According to r2SCAN, the Ca-Mn-Ni compound Ca3MnNi8 [R3m] has an average Bader charge of Ca of 1.25 e, an average Bader charge of Mn of 0.59 e and an average Bader charge of Ni of -0.54 e.
According to r2SCAN, the Zr-Ir-Au-Al compound Zr3IrAu2Al3 [P-62m] has an average Bader charge of Zr of 1.69 e, an average Bader charge of Ir of -4.16 e, an average Bader charge of Au of -2.89 e and an average Bader charge of Al of 1.63 e.
According to r2SCAN+rVV10, Sc2H2BrCl3 [P3m1] has an average Bader charge of Sc of 1.89 e, an average Bader charge of H of -0.57 e, an average Bader charge of Br of -0.60 e and an average Bader charge of Cl of -0.68 e.
According to r2SCAN+rVV10, C2H8Cl3MnN [P21/c] has an average Bader charge of N of -1.10 e, an average Bader charge of H of 0.18 e, an average Bader charge of Mn of 1.42 e, an average Bader charge of C of 0.26 e and an average Bader charge of Cl of -0.75 e.
At the r2SCAN level, the Sr-Zn-Al compound Sr5Zn4Al [P4/mmm] shows an average Bader charge of Sr of 1.23 e, an average Bader charge of Zn of -1.22 e and an average Bader charge of Al of -1.31 e.
At the r2SCAN+rVV10 level, C6H6ClN5 [P21] shows an average Bader charge of C of 0.36 e, an average Bader charge of H of 0.28 e, an average Bader charge of N of -0.62 e and an average Bader charge of Cl of -0.75 e.
At the r2SCAN+U level, the cesium lanthanum plutonium oxide Cs3La3PuO8 [R-3m] shows an average Bader charge of Cs of 0.81 e, an average Bader charge of La of 2.08 e, an average Bader charge of Pu of 2.36 e and an average Bader charge of O of -1.38 e.
At the r2SCAN+rVV10 level, CsTlIn2I8 [R-3] shows an average Bader charge of Cs of 0.86 e, an average Bader charge of Tl of 0.62 e, an average Bader charge of In of 1.14 e and an average Bader charge of I of -0.47 e.